Calculated properties

## SmCrO4 (I4122, #98)
r2SCAN+U results
average net Bader charge per Sm atom: 2.28 e
average net Bader charge per Cr atom: 2.11 e
average net Bader charge per O atom: -1.10 e

## YAl4 (Imma, #74)
r²SCAN results
EFG V_zz (Y): -1.54 ×10²¹ V/m²
EFG asymmetry parameter η at the Y site: 0.12